We ran r2SCAN+rVV10 on a shorted SrMoO3(001)/PbTiO3(001)/SrMoO3(001) MFM stack (tetragonal P4mm ferroelectric, SrO electrode termination) (17 cation planes thick, ending in TiO2, cubic perovskite SrMoO3 strained to fit the film, abrupt single-domain model) (remark: not checked against measurements) and found that its lower principal strain of the electrode to fit the film (positive if tensile) is -2.6 % and its higher principal strain of the electrode to fit the film (positive if tensile) is -2.6 %. When a short-circuited metal-ferroelectric-metal capacitor with (001)-oriented Pca21 HfO2 and IrAl(110) electrodes (8 cation planes thick, CsCl-type IrAl strained to fit the film, abrupt single-domain model, polarization counted from cubic fluorite) is calculated with r2SCAN+rVV10 (remark: not checked against measurements), the lower principal strain of the electrode to fit the film (positive if tensile) is 0.8 % and the higher principal strain of the electrode to fit the film (positive if tensile) is 2.6 %. When the CoSi2(111)/Pca2_1-ZrO2(111)/CoSi2(111) junction in short circuit with Si termination of both electrodes (6 cation planes thick, fluorite-type CoSi2 strained to fit the film, abrupt single-domain model, polarization counted from cubic fluorite) is calculated with r2SCAN+rVV10 (remark: not checked against measurements), the lower principal strain of the electrode to fit the film (positive if tensile) is -4.5 % and the higher principal strain of the electrode to fit the film (positive if tensile) is -1.9 %. We ran r2SCAN+rVV10 on a short-circuited Ir(001)/wurtzite AlN(0001)/Ir(001) capacitor (8 cation planes thick, fcc Ir strained to fit the film, abrupt single-domain model) (remark: not checked against measurements) and found that its lower principal strain of the electrode to fit the film (positive if tensile) is -1.3 % and its higher principal strain of the electrode to fit the film (positive if tensile) is -0.3 %. We ran r2SCAN+rVV10 on a short-circuited Mo(111)/wurtzite Al0.86Sc0.14N(0001)/Mo(111) capacitor (8 cation planes thick, ordered alloy with zigzag chains of the rarer cation, bcc Mo strained to fit the film, abrupt single-domain model) (remark: not checked against measurements) and found that its lower principal strain of the electrode to fit the film (positive if tensile) is -5.8 % and its higher principal strain of the electrode to fit the film (positive if tensile) is -5.5 %. When a short-circuited TiC(001)/BaTiO3(001)/TiC(001) heterostructure with BaTiO3 in the tetragonal P4mm phase (17 cation planes thick, ending in TiO2, rock-salt TiC strained to fit the film, abrupt single-domain model) is calculated with r2SCAN+rVV10 (remark: not checked against measurements), the lower principal strain of the electrode to fit the film (positive if tensile) is -8.2 % and the higher principal strain of the electrode to fit the film (positive if tensile) is -8.2 %. When a shorted capacitor of polar (Pca21) HfO2 (111) between Al(111) electrodes (6 cation planes thick, fcc Al strained to fit the film, abrupt single-domain model, polarization counted from cubic fluorite) is calculated with r2SCAN+rVV10 (remark: not checked against measurements), the lower principal strain of the electrode to fit the film (positive if tensile) is -4.7 % and the higher principal strain of the electrode to fit the film (positive if tensile) is -2.1 %. We ran r2SCAN+rVV10 on an orthorhombic (Pca2_1) Hf0.5Zr0.5O2(001) ferroelectric capacitor with Ni(110) electrodes at zero bias (8 cation planes thick, ordered alloy, fcc Ni strained to fit the film, abrupt single-domain model, polarization counted from cubic fluorite) (remark: not checked against measurements) and found that its lower principal strain of the electrode to fit the film (positive if tensile) is 0.8 % and its higher principal strain of the electrode to fit the film (positive if tensile) is 2.6 %. We ran r2SCAN+rVV10 on ferroelectric t-PbZr0.5Ti0.5O3(001) (space group P4mm) between O-terminated RuO2(101) electrodes in short circuit (11 cation planes thick, ending in PbO, ordered alloy, rutile RuO2 strained to fit the film, single domain) (remark: not checked against measurements) and found that its lower principal strain of the electrode to fit the film (positive if tensile) is -5.5 % and its higher principal strain of the electrode to fit the film (positive if tensile) is 3.5 %. We ran r2SCAN+rVV10 on a slab of Pca2_1 Hf0.5Zr0.5O2(111) in contact on both sides with the (111) surface of short-circuited rhodium electrodes (6 cation planes thick, ordered alloy, fcc Rh strained to fit the film, abrupt single-domain model, polarization counted from cubic fluorite) (remark: not checked against measurements) and found that its lower principal strain of the electrode to fit the film (positive if tensile) is 0.5 % and its higher principal strain of the electrode to fit the film (positive if tensile) is 3.2 %. We ran r2SCAN+rVV10 on the WSi2(001)/Pca2_1-HfO2(001)/WSi2(001) junction in short circuit with Si termination of both electrodes (8 cation planes thick, tetragonal WSi2 strained to fit the film, abrupt single-domain model, polarization counted from cubic fluorite) (remark: not checked against measurements) and found that its lower principal strain of the electrode to fit the film (positive if tensile) is -1.1 % and its higher principal strain of the electrode to fit the film (positive if tensile) is 3.0 %. We ran r2SCAN+rVV10 on the WSi2(110)/w-AlN(0001)/WSi2(110) heterostructure under short-circuit boundary conditions (8 cation planes thick, tetragonal WSi2 strained to fit the film, abrupt single-domain model) (remark: not checked against measurements) and found that its lower principal strain of the electrode to fit the film (positive if tensile) is 2.6 % and its higher principal strain of the electrode to fit the film (positive if tensile) is 3.4 %. When the ZrN/GaN/ZrN stack in short circuit ((0001)-oriented wurtzite film, N-terminated (111) electrodes) (8 cation planes thick, rock-salt ZrN strained to fit the film, abrupt single-domain model) is calculated with r2SCAN+rVV10 (remark: not checked against measurements), the lower principal strain of the electrode to fit the film (positive if tensile) is -1.7 % and the higher principal strain of the electrode to fit the film (positive if tensile) is -1.7 %. When a shorted KNbO3-based FeCAP (P4mm phase, (001) orientation) with V(001) electrodes (17 cation planes thick, ending in NbO2, bcc V strained to fit the film, abrupt single-domain model) is calculated with r2SCAN+rVV10 (remark: not checked against measurements), the lower principal strain of the electrode to fit the film (positive if tensile) is -5.8 % and the higher principal strain of the electrode to fit the film (positive if tensile) is -5.8 %. We ran r2SCAN+rVV10 on the IrAl/Al0.67Sc0.33N/IrAl stack in short circuit ((0001)-oriented wurtzite film, Ir-terminated (001) electrodes) (8 cation planes thick, ordered alloy with zigzag chains of the rarer cation, CsCl-type IrAl strained to fit the film, abrupt single-domain model) (remark: not checked against measurements) and found that its lower principal strain of the electrode to fit the film (positive if tensile) is -5.7 % and its higher principal strain of the electrode to fit the film (positive if tensile) is -1.6 %. We ran r2SCAN+rVV10 on a short-circuited TiC(001)/KNbO3(001)/TiC(001) heterostructure with KNbO3 in the tetragonal P4mm phase (16 cation planes thick, ending in NbO2 below and KO above, rock-salt TiC strained to fit the film, abrupt single-domain model) (remark: not checked against measurements) and found that its lower principal strain of the electrode to fit the film (positive if tensile) is -8.1 % and its higher principal strain of the electrode to fit the film (positive if tensile) is -8.1 %.